DFT results

crystal, symmetry, functional, C44 [GPa], ν_H, polycrystalline longitudinal sound velocity [km s⁻¹], "speed of sound (shear waves, polycrystal) [km s⁻¹]", Debye temperature Θ_D from the average sound velocity [K]
TaZrSr2O6, "P4/mmm, No. 123", SevenNet-0 (machine-learned potential), 51.13, 0.306, 6.324, 3.346, 460.5